First-principles data

With r2SCAN, we obtain for triuranium octoxide (space group Cmmm, No. 65) (C222 before optimization) a largest spin moment on one atom of 0.834 μB and an energy relative to the Cmmm structure of 0.00 meV/atom.

With r2SCAN, we obtain for FeRu3Al12 (space group Amm2, No. 38) (-2.25% equibiaxial strain in (001), other strain components zero) a mean distance to the nearest neighbour of 2.375 Å, a shortest distance from Al to its first shell of neighbours of 2.322 Å and a longest distance from Al to its first shell of neighbours of 2.533 Å.

Calculations on CoPt3 (space group C2/m) (spins up-down-up-down) with SOGGA11 yield a density of states within about 0.4 eV of the Fermi level of 1.553 states/eV per atom, a largest spin moment on one atom of 1.780 μB and an energy relative to the parallel start of 203.0 meV per Co atom. In experiments on CoPt3 (Cu3Au type, Pm-3m), the ordered moment is 1.64 μB (for Co, atomically ordered).

Calculations on MgPd5In2 (space group I4/mmm, No. 139) with r2SCAN yield a volume of 16.4 Å³ per atom.

With r2SCAN, we obtain for TaPd6Zn (space group P4/mmm, No. 123) (under 12 GPa) a lattice constant a of 3.853 Å, a lattice constant c of 7.593 Å, a density of 13.03 g/cm³, a mean distance to the nearest neighbour of 2.703 Å, a shortest distance from Zn to its first shell of neighbours of 2.708 Å and a longest distance from Zn to its first shell of neighbours of 2.725 Å.

Calculations on Co2Pt5Ru3Si5 (space group R3m, No. 160) with PET-OMat-S (machine-learned potential) yield a volume of 15.7 Å³ per atom.

Calculations on ordered Ba1.5Sr0.5PbO4 (space group Amm2, No. 38) with r2SCAN (remark: doubtful) yield a hole mass (harmonic mean over directions) of 2.075 m_e.

With r2SCAN, we obtain for Ti2CN (space group C2/m, No. 12) ([100] axis strained uniaxially by -1.5%) a density of states within about 0.2 eV of the Fermi level of 0.305 states/eV per atom, an energy relative to the unstrained cell of 3.548 meV/atom and a uniaxial stress, positive in tension of -7.528 GPa.

With r2SCAN, we obtain for ordered Rb0.5K0.5LiCdTe2 (space group C222, No. 21) a formation energy of -1.03 eV per atom.

With r2SCAN+D3(BJ), we obtain for BrI (space group Cmcm, No. 63) (relaxed from Cmc2_1) a formation energy of -0.34 eV per atom. When BrI (Cmc21) is measured, the formation enthalpy is -2.5 kcal/mol (298 K).

With HSE06, we obtain for In4SiO8 (space group C2/m, No. 12) (under 16 GPa) a computed smallest direct gap of 3.373 eV.

Calculations on Sb2SnTeSe4 (space group P1, No. 1) with evGW0@r2SCAN yield a computed smallest direct gap of 2.038 eV.

Calculations on CrMn3Ni2 (space group Amm2) (at 4 GPa) with SCAN yield a density of states within about 0.2 eV of the Fermi level of 1.214 states/eV per atom.

Calculations on MoIr3Al2 (space group P4/mmm, No. 123) with PET-MAD-S 1.6 (machine-learned potential) yield a volume of 14.0 Å³ per atom.

Calculations on Fe2Co5Zn (space group I4/mmm, No. 139) with MACE-MPA-0 (machine-learned potential) yield an elastic constant C44 of 123.2 GPa, a Poisson's ratio (Hill average) of 0.316, a longitudinal speed of sound in a polycrystal of 5.889 km/s, a transverse speed of sound in a polycrystal of 3.055 km/s and an elastic Debye temperature of 448.5 K.

Calculations on HfW2N (space group P4/nmm, No. 129) with HSE06 yield a computed band gap of 0.00 eV.